Crystal & System & Method & Remark & Result \\
\hline
CHC(C)C* dissociation into CCC* and CH* on Ru(10$\bar{1}$5) & - & harmonic transition-state theory on optB88-vdW//rev-vdW-DF2 & the same calculation in rev-vdW-DF2 missed its lab check on barriers & log10 of the forward rate constant in s⁻¹ (200 °C) 7.2; log10 of the forward rate constant in s⁻¹ (300 °C) 8.3; log10 of the forward rate constant in s⁻¹ (400 °C) 9.1; log10 of the backward rate constant in s⁻¹ (300 °C, per site at unit coverages) 0.4 \\
CHCCHC* dissociation into CCHC* and CH* on Rh(111) & - & harmonic transition-state theory on r²SCAN+rVV10//rev-vdW-DF2 & the same calculation in rev-vdW-DF2 missed its lab check on barriers; a much lower path may exist; the slab's lower magnetic state isn't used & log10 of the forward rate constant in s⁻¹ (200 °C) -0.9; log10 of the forward rate constant in s⁻¹ (300 °C) 1.5; log10 of the forward rate constant in s⁻¹ (400 °C) 3.2; log10 of the backward rate constant in s⁻¹ (300 °C, per site at unit coverages) 1.3 \\
the reaction (CH3)3CNH* → (CH3)3CN* + H* on Mo(110) & - & harmonic transition-state theory on rev-vdW-DF2 & this method missed its lab check on barriers & log10 of the forward rate constant in s⁻¹ (200 °C) 11.5; log10 of the forward rate constant in s⁻¹ (300 °C) 11.9; log10 of the forward rate constant in s⁻¹ (400 °C) 12.1; log10 of the backward rate constant in s⁻¹ (300 °C, per site at unit coverages) 0.7 \\
loss of SiI$_2$ from cyclo[C(CH$_2$CH$_3$)(SiI$_2$)CHCHCHCH](a) to give EtCp(a) + SiI$_2$(a) on NiSi (Ni/Si-terminated (111) surface) & - & harmonic transition-state theory on rev-vdW-DF2 & this method missed its lab check on barriers & log10 of the forward rate constant in s⁻¹ (200 °C) 7.9; log10 of the forward rate constant in s⁻¹ (300 °C) 8.9; log10 of the forward rate constant in s⁻¹ (400 °C) 9.7 \\
surface reaction HCOOH_ads → HCOO_ads + H_ads on single-crystal Ir(211) & - & harmonic transition-state theory on r²SCAN+rVV10//rev-vdW-DF2 & the same calculation in rev-vdW-DF2 missed its lab check on barriers & log10 of the forward rate constant in s⁻¹ (200 °C) 11.2; log10 of the forward rate constant in s⁻¹ (300 °C) 11.4; log10 of the forward rate constant in s⁻¹ (400 °C) 11.7; log10 of the backward rate constant in s⁻¹ (300 °C, per site at unit coverages) -0.7; log10 of the reaction probability per collision from the gas (300 °C) 0.0 \\
the reaction BHOC(CF3)(CHC(CF3)(O))* → hfac* + BH* on Cu(111) & hfac: hexafluoroacetylacetonate & harmonic transition-state theory on optB88-vdW//rev-vdW-DF2 & the same calculation in rev-vdW-DF2 missed its lab check on barriers & log10 of the forward rate constant in s⁻¹ (200 °C) 2.4; log10 of the forward rate constant in s⁻¹ (300 °C) 4.4; log10 of the forward rate constant in s⁻¹ (400 °C) 5.9; log10 of the backward rate constant in s⁻¹ (300 °C, per site at unit coverages) 10.1 \\